Relaxed structures from a DFT study of Ta on Ir's site at the antiphase boundary on (110) in IrAl (Pm-3m)

They can include metastable forms and reference structures, such as a clean host or a free molecule. Learned potentials proposed many of the starting structures, and made any amorphous part.

A guest at one site (Al66Ir65Ta), relaxed in r2SCAN:
132
Lattice="0 8.4674 0 -8.9811 0 0 -1.4968 0.7234 23.4705" pbc="T T T"
Ir -8.978 1.731 0.926
Ir -5.985 1.731 0.926
Ir -2.991 1.732 0.927
Al -7.481 3.849 0.932
Al -4.488 3.849 0.931
Al -1.493 3.849 0.931
Ir -8.978 5.967 0.927
Ir -5.985 5.966 0.927
Ir -2.991 5.966 0.926
Al -7.482 8.082 0.934
Al -4.487 8.082 0.935
Al -1.494 8.082 0.934
Ir -8.979 3.845 3.03
Ir -5.984 3.844 3.03
Ir -2.991 3.845 3.029
Ir -8.977 8.076 3.036
Ir -5.986 8.077 3.036
Ir -2.991 8.076 3.033
Al -7.482 1.727 3.052
Al -4.488 1.725 3.05
Al -1.494 1.725 3.05
Al -7.482 5.96 3.054
Al -4.488 5.961 3.051
Al -1.494 5.961 3.051
Ir -8.979 1.723 5.134
Ir -5.984 1.724 5.135
Ir -2.992 1.715 5.133
Ir -8.979 5.95 5.144
Ir -5.984 5.951 5.143
Ir -2.991 5.956 5.139
Al -7.481 3.835 5.168
Al -4.479 3.835 5.163
Al -1.504 3.834 5.162
Al -7.482 8.073 5.178
Al -4.493 8.07 5.173
Al -1.49 8.071 5.174
Ir -8.993 3.803 7.23
Ir -5.971 3.804 7.231
Ir -2.991 3.815 7.235
Ir -8.981 8.078 7.246
Ir -5.982 8.077 7.245
Ir -2.992 8.058 7.239
Al -7.481 1.703 7.303
Al -4.481 1.707 7.302
Al -1.501 1.707 7.303
Al -4.479 5.942 7.302
Al -1.503 5.942 7.303
Al -7.483 5.956 7.3
Al -7.482 3.893 9.309
Ir -9.001 5.879 9.327
Ir -5.966 5.877 9.325
Ir -8.944 1.641 9.435
Ir -6.017 1.638 9.435
Ir -2.991 1.604 9.353
Ir -2.994 5.795 9.362
Al -4.455 7.971 9.433
Al -1.528 7.972 9.432
Al -4.503 3.756 9.456
Al -1.48 3.758 9.456
Al -7.482 7.985 9.457
Ta -7.482 2.384 11.519
Al -8.95 4.733 11.635
Al -6.008 4.731 11.636
Al -2.988 0.461 11.653
Al -2.99 4.6 11.662
Al -9.115 8.745 11.69
Al -5.843 8.747 11.689
Ir -4.625 2.586 11.758
Ir -1.351 2.588 11.755
Ir -7.477 6.835 11.757
Ir -4.436 6.785 11.761
Ir -1.541 6.786 11.76
Al -2.988 2.49 13.749
Ir -7.479 0.431 13.826
Ir -7.479 4.578 13.841
Al -8.973 6.717 13.797
Al -5.985 6.717 13.799
Al -2.989 6.707 13.821
Al -8.987 2.503 13.863
Al -5.973 2.503 13.862
Ir -4.481 4.597 13.858
Ir -1.496 4.597 13.858
Ir -4.469 8.84 13.879
Ir -1.509 8.84 13.879
Al -8.972 4.597 15.925
Al -5.987 4.597 15.925
Al -2.989 4.59 15.925
Al -8.97 8.825 15.928
Al -5.989 8.825 15.928
Al -2.989 8.825 15.949
Ir -7.479 2.474 15.982
Ir -4.48 2.475 15.973
Ir -1.498 2.475 15.973
Ir -7.48 6.718 15.955
Ir -4.491 6.707 15.962
Ir -1.487 6.707 15.962
Al -8.981 2.469 18.058
Al -5.979 2.469 18.058
Al -2.989 2.469 18.06
Ir -7.48 4.584 18.07
Ir -4.486 4.587 18.07
Ir -1.492 4.587 18.069
Al -8.973 6.703 18.052
Al -5.986 6.703 18.052
Al -2.989 6.701 18.051
Ir -7.48 8.821 18.074
Ir -4.487 8.816 18.073
Ir -1.491 8.816 18.073
Ir -7.48 2.464 20.181
Ir -4.486 2.463 20.18
Ir -1.493 2.463 20.179
Al -8.977 4.58 20.17
Al -5.983 4.58 20.17
Al -2.99 4.581 20.17
Ir -7.48 6.696 20.177
Ir -4.487 6.696 20.178
Ir -1.492 6.696 20.177
Al -8.976 8.814 20.173
Al -5.984 8.814 20.173
Al -2.99 8.813 20.172
Al -8.977 2.459 22.288
Al -5.984 2.459 22.289
Al -2.99 2.459 22.289
Ir -7.481 4.577 22.287
Ir -4.487 4.576 22.287
Ir -1.493 4.576 22.287
Al -8.978 6.693 22.288
Al -5.984 6.693 22.288
Al -2.99 6.693 22.287
Ir -7.481 8.809 22.288
Ir -4.487 8.81 22.288
Ir -1.493 8.81 22.287

A guest at one site (Al66Ir65Ta, net moment 0.8 μB), relaxed in r2SCAN:
132
Lattice="0 8.4674 0 -8.9811 0 0 -1.4968 0.7234 23.4705" pbc="T T T"
Ir -8.978 1.728 0.927
Ir -5.984 1.728 0.928
Ir -2.991 1.728 0.926
Al -7.481 3.845 0.937
Al -4.487 3.844 0.937
Al -1.494 3.844 0.937
Ir -8.978 5.962 0.928
Ir -5.984 5.962 0.928
Ir -2.99 5.962 0.929
Al -7.481 8.078 0.936
Al -4.487 8.078 0.936
Al -1.494 8.078 0.936
Ir -8.978 3.843 3.031
Ir -5.985 3.843 3.031
Ir -2.991 3.842 3.032
Ir -8.978 8.076 3.03
Ir -5.985 8.076 3.03
Ir -2.991 8.077 3.03
Al -7.482 1.725 3.052
Al -4.487 1.726 3.05
Al -1.494 1.725 3.05
Al -7.482 5.958 3.054
Al -4.488 5.958 3.055
Al -1.494 5.958 3.055
Ir -8.98 1.72 5.131
Ir -5.983 1.72 5.13
Ir -2.991 1.721 5.133
Ir -8.978 5.952 5.136
Ir -5.986 5.952 5.136
Ir -2.991 5.953 5.135
Al -7.482 3.837 5.173
Al -4.489 3.838 5.173
Al -1.493 3.838 5.173
Al -7.482 8.067 5.168
Al -4.489 8.067 5.167
Al -1.493 8.067 5.167
Ir -8.977 3.825 7.234
Ir -5.986 3.825 7.234
Ir -2.991 3.826 7.233
Ir -8.979 8.051 7.225
Ir -5.985 8.052 7.225
Ir -2.991 8.053 7.225
Al -7.482 1.708 7.28
Al -4.478 1.71 7.295
Al -1.504 1.711 7.295
Al -7.482 5.943 7.318
Al -4.493 5.94 7.307
Al -1.489 5.94 7.307
Ir -8.977 1.619 9.308
Ir -5.986 1.618 9.308
Ir -2.991 5.838 9.35
Ir -2.992 1.597 9.353
Al -7.482 3.763 9.447
Al -4.486 3.759 9.431
Al -1.497 3.759 9.432
Ir -8.982 5.849 9.372
Ir -5.983 5.848 9.371
Al -7.482 7.987 9.434
Al -4.475 7.981 9.405
Al -1.507 7.983 9.405
Al -9.109 0.526 11.511
Al -5.85 0.525 11.512
Al -8.976 4.681 11.644
Al -5.985 4.68 11.644
Al -2.989 4.729 11.639
Al -2.989 0.456 11.662
Ir -4.448 2.642 11.728
Ir -1.53 2.643 11.73
Ir -4.508 6.857 11.741
Ir -1.47 6.858 11.74
Ir -7.48 2.573 11.784
Ir -7.48 6.944 11.883
Ta -7.48 8.739 13.649
Al -2.99 2.45 13.8
Al -9.022 2.534 13.785
Al -5.938 2.533 13.785
Al -2.989 6.745 13.788
Ir -7.48 4.615 13.856
Ir -4.458 4.592 13.871
Ir -1.52 4.593 13.872
Al -9.087 6.617 13.867
Al -5.873 6.616 13.867
Ir -4.52 8.843 13.878
Ir -1.459 8.844 13.878
Ir -7.479 2.439 15.935
Al -8.969 4.577 15.944
Al -5.99 4.577 15.944
Al -2.989 8.817 15.928
Ir -4.481 2.466 15.976
Ir -1.497 2.467 15.976
Al -2.989 4.574 15.953
Ir -7.479 6.716 15.971
Ir -4.465 6.689 15.996
Ir -1.512 6.689 15.997
Al -8.989 8.809 15.961
Al -5.97 8.81 15.962
Al -8.97 2.457 18.051
Al -5.99 2.457 18.051
Al -2.989 2.455 18.062
Ir -7.48 4.57 18.079
Ir -4.487 4.569 18.084
Ir -1.491 4.568 18.084
Al -8.973 6.686 18.06
Al -5.986 6.686 18.061
Al -2.989 6.688 18.082
Ir -7.48 8.806 18.085
Ir -4.485 8.807 18.083
Ir -1.493 8.807 18.083
Ir -7.48 2.452 20.184
Ir -4.487 2.452 20.184
Ir -1.492 2.452 20.184
Al -8.975 4.569 20.179
Al -5.985 4.569 20.179
Al -2.99 4.568 20.179
Ir -7.48 6.688 20.188
Ir -4.488 6.686 20.188
Ir -1.491 6.686 20.188
Al -8.978 8.804 20.179
Al -5.983 8.804 20.179
Al -2.989 8.805 20.181
Al -8.978 2.452 22.291
Al -5.984 2.452 22.291
Al -2.99 2.452 22.291
Ir -7.481 4.568 22.293
Ir -4.488 4.569 22.293
Ir -1.493 4.569 22.292
Al -8.977 6.686 22.294
Al -5.984 6.686 22.295
Al -2.99 6.685 22.294
Ir -7.481 8.804 22.293
Ir -4.487 8.803 22.292
Ir -1.494 8.803 22.292

A guest at one site (Al66Ir65Ta, net moment 2.6 μB), relaxed in r2SCAN:
132
Lattice="0 8.4674 0 -8.9811 0 0 -1.4968 0.7234 23.4705" pbc="T T T"
Ir -8.978 1.731 0.934
Ir -5.984 1.732 0.937
Ir -2.99 1.731 0.934
Al -7.481 3.847 0.941
Al -4.487 3.847 0.941
Al -1.493 3.848 0.94
Ir -8.978 5.965 0.933
Ir -5.984 5.965 0.936
Ir -2.99 5.965 0.933
Al -7.481 8.082 0.942
Al -4.487 8.082 0.942
Al -1.494 8.081 0.94
Ir -8.978 3.845 3.036
Ir -5.984 3.845 3.037
Ir -2.99 3.845 3.036
Ir -8.978 8.079 3.036
Ir -5.984 8.079 3.037
Ir -2.99 8.079 3.037
Al -7.481 1.727 3.06
Al -4.487 1.727 3.06
Al -1.494 1.727 3.06
Al -7.481 5.961 3.059
Al -4.487 5.961 3.059
Al -1.493 5.961 3.059
Ir -8.978 1.72 5.14
Ir -5.985 1.72 5.14
Ir -2.991 1.72 5.14
Ir -8.978 5.954 5.139
Ir -5.985 5.954 5.14
Ir -2.99 5.953 5.139
Al -7.481 3.836 5.178
Al -4.488 3.835 5.178
Al -1.494 3.835 5.178
Al -7.481 8.069 5.178
Al -4.487 8.069 5.178
Al -1.494 8.069 5.178
Ir -8.978 3.818 7.236
Ir -5.984 3.818 7.236
Ir -2.991 3.818 7.237
Ir -8.979 8.052 7.236
Ir -5.984 8.053 7.236
Ir -2.991 8.052 7.236
Al -7.481 1.705 7.309
Al -4.487 1.706 7.311
Al -1.494 1.706 7.31
Al -7.481 5.94 7.311
Al -4.487 5.94 7.308
Al -1.494 5.94 7.308
Ir -8.977 1.587 9.353
Ir -5.987 1.586 9.352
Ir -2.991 1.585 9.356
Al -7.482 3.748 9.435
Al -4.487 3.744 9.435
Al -1.495 3.746 9.435
Ir -8.983 5.821 9.352
Ir -5.979 5.82 9.352
Ir -2.991 5.823 9.352
Al -7.482 7.975 9.435
Al -4.49 7.977 9.439
Al -1.493 7.978 9.439
Al -8.969 0.446 11.644
Al -5.991 0.446 11.645
Al -2.989 0.442 11.642
Al -8.975 4.686 11.645
Al -5.984 4.685 11.646
Al -2.989 4.695 11.637
Ir -7.479 2.609 11.703
Ir -4.465 2.607 11.715
Ir -1.512 2.608 11.715
Ir -7.48 6.825 11.714
Ir -4.491 6.839 11.723
Ir -1.487 6.841 11.724
Al -9.02 2.489 13.716
Al -5.94 2.489 13.715
Al -2.989 2.487 13.8
Ir -4.475 4.62 13.841
Ir -1.505 4.62 13.841
Al -8.966 6.722 13.77
Al -5.994 6.722 13.769
Al -2.99 6.723 13.771
Ir -4.477 8.833 13.845
Ir -1.503 8.834 13.845
Ir -7.48 4.605 13.856
Ir -7.481 8.847 13.859
Ta -7.48 2.466 15.917
Al -9.014 4.64 15.924
Al -5.946 4.641 15.923
Al -2.99 4.563 15.923
Al -9.018 8.766 15.928
Al -5.943 8.767 15.928
Al -2.989 8.846 15.925
Ir -4.501 2.469 15.962
Ir -1.478 2.47 15.962
Ir -7.48 6.705 15.958
Ir -4.471 6.703 15.961
Ir -1.507 6.703 15.962
Al -2.989 2.462 18.037
Al -9.006 2.462 18.099
Al -5.955 2.462 18.098
Ir -7.48 4.579 18.079
Ir -4.478 4.586 18.083
Ir -1.502 4.586 18.083
Al -8.966 6.696 18.063
Al -5.994 6.696 18.063
Al -2.99 6.695 18.06
Ir -7.48 8.813 18.078
Ir -4.476 8.802 18.086
Ir -1.503 8.802 18.086
Ir -7.48 2.457 20.204
Ir -4.482 2.457 20.192
Ir -1.497 2.457 20.192
Al -8.971 4.58 20.174
Al -5.99 4.58 20.174
Al -2.99 4.577 20.178
Ir -7.48 6.693 20.207
Ir -4.486 6.691 20.192
Ir -1.493 6.69 20.192
Al -8.971 8.804 20.175
Al -5.989 8.804 20.175
Al -2.99 8.806 20.18
Al -8.978 2.456 22.298
Al -5.983 2.456 22.298
Al -2.99 2.456 22.3
Ir -7.481 4.571 22.303
Ir -4.487 4.573 22.297
Ir -1.493 4.573 22.297
Al -8.977 6.69 22.298
Al -5.984 6.69 22.298
Al -2.99 6.69 22.295
Ir -7.481 8.809 22.305
Ir -4.487 8.807 22.297
Ir -1.493 8.807 22.297

A guest at one site (Al66Ir65Ta, net moment 2.7 μB), relaxed in r2SCAN:
132
Lattice="0 8.4674 0 -8.9811 0 0 -1.4968 0.7234 23.4705" pbc="T T T"
Ir -8.983 1.733 0.943
Ir -2.985 1.733 0.944
Al -7.474 3.854 0.941
Al -4.494 3.854 0.941
Al -1.493 3.852 0.946
Ir -8.978 5.966 0.943
Ir -2.989 5.967 0.943
Al -7.474 8.078 0.942
Al -4.494 8.078 0.942
Al -1.493 8.08 0.946
Ir -5.984 1.733 0.955
Ir -5.984 5.967 0.959
Ir -8.978 3.846 3.044
Ir -2.991 3.846 3.045
Ir -8.978 8.08 3.044
Ir -2.991 8.08 3.045
Al -7.481 1.728 3.068
Al -4.487 1.728 3.069
Al -1.494 1.728 3.071
Ir -5.984 3.844 3.051
Al -7.48 5.962 3.068
Al -4.488 5.962 3.068
Al -1.494 5.962 3.065
Ir -5.984 8.083 3.052
Ir -8.979 1.721 5.15
Ir -8.978 5.954 5.149
Ir -2.991 5.954 5.149
Ir -5.985 1.721 5.152
Ir -2.991 1.72 5.15
Al -7.481 3.836 5.186
Al -4.488 3.836 5.186
Al -1.494 3.837 5.184
Ir -5.985 5.954 5.152
Al -7.481 8.07 5.186
Al -4.488 8.07 5.186
Al -1.494 8.069 5.185
Ir -8.979 3.818 7.246
Ir -5.985 3.819 7.247
Ir -2.991 3.818 7.246
Ir -8.979 8.052 7.246
Ir -5.985 8.052 7.247
Ir -2.991 8.052 7.246
Al -7.481 1.706 7.319
Al -4.488 1.706 7.318
Al -1.494 1.706 7.318
Al -7.481 5.94 7.319
Al -4.487 5.94 7.319
Al -1.494 5.94 7.318
Ir -8.98 1.586 9.362
Ir -5.983 1.585 9.363
Ir -2.991 1.585 9.363
Al -7.482 3.742 9.445
Al -4.488 3.742 9.446
Al -1.494 3.743 9.446
Ir -8.978 5.82 9.364
Ir -5.984 5.82 9.364
Ir -2.991 5.819 9.364
Al -7.482 7.977 9.446
Al -4.488 7.975 9.448
Al -1.494 7.976 9.447
Al -8.976 0.448 11.648
Al -5.982 0.447 11.648
Al -2.989 0.447 11.65
Al -8.976 4.681 11.648
Al -5.983 4.681 11.648
Al -2.989 4.681 11.65
Ir -7.48 2.601 11.725
Ir -4.487 2.603 11.727
Ir -1.492 2.604 11.727
Ir -7.48 6.837 11.726
Ir -4.485 6.836 11.731
Ir -1.492 6.837 11.731
Al -8.977 2.484 13.774
Al -5.983 2.484 13.774
Al -2.99 2.484 13.771
Ir -7.48 4.602 13.839
Ir -4.487 4.605 13.847
Ir -1.492 4.606 13.847
Al -8.975 6.717 13.776
Al -5.985 6.717 13.776
Al -2.989 6.718 13.779
Ir -7.48 8.841 13.841
Ir -4.487 8.839 13.848
Ir -1.492 8.84 13.848
Ir -7.48 2.47 15.93
Ir -4.479 2.47 15.941
Ir -1.499 2.47 15.941
Al -8.97 4.593 15.914
Al -5.99 4.593 15.914
Al -2.989 4.592 15.91
Ir -7.48 6.703 15.928
Ir -4.486 6.704 15.943
Ir -1.493 6.704 15.943
Al -8.97 8.817 15.915
Al -5.99 8.817 15.915
Al -2.99 8.819 15.91
Al -9.01 2.463 17.99
Al -5.951 2.463 17.99
Ir -4.476 4.59 18.049
Ir -1.503 4.59 18.049
Al -8.965 6.697 18.026
Al -5.996 6.697 18.026
Al -2.99 6.697 18.033
Ir -4.476 8.802 18.05
Ir -1.503 8.802 18.05
Al -2.99 2.463 18.056
Ir -7.48 4.579 18.056
Ir -7.48 8.81 18.057
Ta -7.481 2.459 20.171
Ir -4.496 2.458 20.176
Ir -1.484 2.458 20.175
Al -9.013 4.624 20.166
Al -5.947 4.624 20.166
Al -2.99 4.551 20.166
Ir -7.48 6.692 20.175
Ir -4.474 6.692 20.176
Ir -1.505 6.692 20.176
Al -9.013 8.761 20.166
Al -5.948 8.762 20.166
Al -2.99 8.834 20.166
Al -9.011 2.457 22.341
Al -5.95 2.457 22.341
Al -2.99 2.457 22.274
Ir -7.48 4.577 22.298
Ir -4.477 4.585 22.304
Ir -1.503 4.585 22.304
Al -8.965 6.691 22.304
Al -5.996 6.691 22.304
Al -2.99 6.691 22.297
Ir -7.48 8.806 22.298
Ir -4.477 8.797 22.304
Ir -1.503 8.797 22.304

A guest at one site (Al66Ir65Ta, net moment 2.7 μB), relaxed in r2SCAN:
132
Lattice="0 8.4674 0 -8.9811 0 0 -1.4968 0.7234 23.4705" pbc="T T T"
Ir -8.988 1.744 0.944
Ir -5.984 1.736 0.937
Ir -2.98 1.744 0.944
Al -1.493 3.849 0.947
Ir -8.988 5.955 0.944
Ir -5.984 5.965 0.938
Ir -2.98 5.955 0.944
Al -1.493 8.083 0.923
Al -7.469 3.849 0.953
Al -4.499 3.849 0.953
Al -7.514 8.083 0.989
Al -4.454 8.083 0.989
Al -7.474 1.734 3.063
Al -4.494 1.734 3.063
Al -1.494 1.732 3.068
Ir -8.979 3.847 3.05
Ir -5.984 3.847 3.066
Ir -2.99 3.846 3.05
Al -7.474 5.957 3.064
Al -4.494 5.957 3.064
Al -1.494 5.959 3.068
Ir -8.984 8.08 3.051
Ir -5.984 8.081 3.062
Ir -2.985 8.08 3.051
Ir -8.978 1.721 5.152
Ir -5.985 1.719 5.159
Ir -2.992 1.721 5.152
Al -7.48 3.837 5.19
Al -4.489 3.837 5.19
Al -1.494 3.837 5.188
Ir -8.978 5.955 5.152
Ir -5.985 5.958 5.159
Ir -2.991 5.955 5.152
Al -7.481 8.07 5.191
Al -4.488 8.07 5.191
Al -1.494 8.07 5.194
Ir -8.978 3.819 7.25
Ir -2.991 3.819 7.25
Al -7.481 1.707 7.321
Al -4.488 1.706 7.321
Al -1.494 1.707 7.32
Ir -5.985 3.819 7.253
Al -7.481 5.941 7.321
Al -4.488 5.941 7.32
Al -1.494 5.94 7.319
Ir -8.979 8.053 7.252
Ir -5.985 8.054 7.254
Ir -2.991 8.052 7.252
Ir -8.979 1.588 9.367
Ir -5.984 1.588 9.37
Ir -2.991 1.586 9.368
Al -7.482 3.743 9.45
Al -1.494 3.743 9.449
Ir -8.979 5.821 9.367
Ir -5.984 5.82 9.368
Ir -2.991 5.82 9.367
Al -4.488 3.742 9.45
Al -7.481 7.977 9.45
Al -4.489 7.976 9.451
Al -1.494 7.977 9.45
Al -8.976 0.448 11.651
Al -5.983 0.447 11.652
Al -2.989 0.448 11.651
Ir -7.48 2.604 11.734
Ir -4.486 2.604 11.735
Ir -1.492 2.605 11.735
Al -8.976 4.682 11.651
Al -5.982 4.681 11.652
Al -2.989 4.682 11.652
Ir -7.48 6.836 11.732
Ir -4.486 6.836 11.734
Ir -1.492 6.838 11.734
Al -8.976 2.483 13.781
Al -5.984 2.483 13.781
Al -2.989 2.484 13.782
Ir -7.48 4.606 13.849
Al -8.976 6.718 13.781
Al -5.983 6.718 13.78
Al -2.989 6.717 13.782
Ir -7.48 8.838 13.847
Ir -1.492 8.839 13.85
Ir -4.486 4.605 13.852
Ir -1.492 4.606 13.852
Ir -4.486 8.839 13.85
Ir -7.48 2.466 15.942
Ir -4.486 2.469 15.95
Ir -1.492 2.469 15.949
Al -8.976 4.587 15.912
Al -5.984 4.587 15.912
Al -2.989 4.588 15.914
Ir -7.48 6.706 15.943
Ir -4.487 6.703 15.95
Ir -1.492 6.704 15.949
Al -8.977 8.821 15.91
Al -5.983 8.821 15.91
Al -2.989 8.821 15.908
Al -8.97 2.467 18.038
Al -5.99 2.467 18.038
Al -2.99 2.465 18.034
Ir -7.48 4.577 18.035
Al -8.97 6.69 18.039
Al -5.99 6.69 18.039
Al -2.99 6.693 18.034
Ir -7.48 8.811 18.039
Ir -4.486 4.578 18.051
Ir -1.494 4.578 18.051
Ir -4.48 8.811 18.05
Ir -1.499 8.812 18.05
Al -8.965 4.575 20.148
Al -5.996 4.575 20.148
Al -9.011 8.809 20.112
Al -5.95 8.809 20.112
Ir -7.481 2.459 20.164
Ir -4.477 2.469 20.158
Ir -1.503 2.469 20.157
Al -2.99 4.575 20.155
Ir -7.481 6.688 20.164
Ir -4.477 6.68 20.158
Ir -1.504 6.68 20.158
Al -2.99 8.809 20.178
Al -2.99 2.433 22.286
Al -9.013 2.505 22.286
Al -5.948 2.505 22.286
Ir -7.481 4.574 22.286
Ir -4.475 4.574 22.286
Ir -1.506 4.574 22.286
Al -9.013 6.643 22.286
Al -5.948 6.643 22.286
Al -2.99 6.715 22.286
Ta -7.481 8.808 22.286
Ir -4.496 8.807 22.286
Ir -1.485 8.808 22.286
